DFT results

| Crystal | System | Method | Remark | Mean length of the bonds involved in the stretch [Å] |
|---|---|---|---|---|
| α-cristobalite SiO2(101) with 4.9 single silanols per nm² | band of the Zr-O stretch of OH bonded to Zr (mixed with the motion of the slab's own bonds; one mode per cell) at the reacting site after the step Zr-O-H* + HfCl4 → Zr-O-HfCl3* + HCl (earlier: ZrCl4 binds at O-H and loses Cl as HCl, then H2O replaces the grafted group's Cl with OH, releasing HCl (three times)), 1.6 nm² cell | PBEsol | the product may have lower forms | 1.972 |